First-principles data

According to HSE06 ΔSCF on r2SCAN+rVV10 geometries, a surface Si atom (bonded to 4 O; 1.7 Å below the surface's top heavy atom; one of 7 alike) of a-SiO2 functionalized with OH at 4.1 groups/nm² (remark: its lab check passed, but had no case like this; one small patch, and a learned potential made the glass; the surface is metastable, as it has a lower form) has a core-level Si 2p3/2 binding energy (from the vacuum level, calibrated to one measured line) of 108.93 eV and a core-level Si 2p3/2 binding-energy shift (relative to the substrate's own line) of 0.02 eV.
At the HSE06 on r2SCAN geometries level, an O atom (bonded to 2 Ga and 2 Zn; 2.98 Å from the defect) at interstitial H (charge -1; as H on metal; nearest metals Zn at 1.6 Å, Zn at 1.8 Å, Ga at 3.0 Å, Zn at 3.4 Å and Zn at 3.4 Å) in amorphous InGaZnO4 cooled from the melt at 3 K/ps (remark: such values missed their lab check; a learned potential made the glass; usually not the lowest form at this charge; includes a lasting rearrangement of the glass) shows a quadrupole coupling C_Q of ¹⁷O of 3.42 MHz.